| crystal | case | theory | remark | log10(k_Eyring/s⁻¹) per bond at 80 °C with 1 mol/L etchant |
|---|---|---|---|---|
| the aqueous cleavage of the Si-Ge bond of Si(GeH3)2F-GeH3 (a cluster model of SiGe) by OH⁻ | 3 further explicit waters, etchant at 1 mol/L, associative path | r2SCAN-D4/SMD//B3LYP-D4 | this method missed its lab check; the change with temperature is unreliable; ωB97M-V's barriers for Ge and SiGe are far above those from measured etch rates | 6.8 |